Simulation summary

Formula, Symmetry, System, Method, Remark, Result
normal spinel magnesium orthostannate, Fd-3m, -, PBE0, -, theoretical smallest direct gap 4.241 eV
CoNiSbI, P3m1, -, r²SCAN, -, density of states within about 0.2 eV of the Fermi level 0.649 states/eV per atom; mean Fermi velocity 3.264 10⁵ m/s
Hf₂ZrNbO₈, Amm2, +4.5% shear strain between [001] and [010], DFT-LDA, -, energy relative to the unstrained cell 2.859 meV/atom; shear stress 1.931 GPa
HoMn₁₂C₆, R-3m, -, GGA-PBE, -, energy of formation -0.07 eV/atom
TiCoAl2, Fm-3m, -, MACE-MPA-0 (machine-learned potential), doubtful: the cell is unstable against strain in DFT, bulk modulus 144 GPa
TiO2, Fd-3m, "-2.25% biaxial strain in the (110) plane, other dimensions held", Buckingham (force field), -, "energy relative to the unstrained cell 14.48 meV/atom; mean in-plane stress, positive in tension -4.211 GPa"
GaBNP, P-6m2, +1% biaxial strain in the (0001) plane, PBE+D3(BJ), -, theoretical smallest direct gap 0.865 eV
indium monoantimonide, -, "+3% biaxial strain in the (001) plane, other dimensions held", r²SCAN, -, "energy relative to the unstrained cell 17.63 meV/atom; mean in-plane stress, positive in tension 2.503 GPa"